Calculations on Tc on Ga's site in zinc-blende GaP (space group F-43m) (charge -1, spin 1/2, about C3v symmetry, nucleus: P with 1 Tc at 2.29 Å and 3 Ga at 2.34 to 2.37 Å, 2.29 Å from the atom with the most spin, mean of 3 alike) with DD-PBE0 on HSE06 geometries (remark: the isotropic part lacks core polarization) yield an A_iso(³¹P) of -31.4 MHz and a ³¹P dipolar HFC A_dip (A∥ = A_iso + 2A_dip) of 0.47 MHz.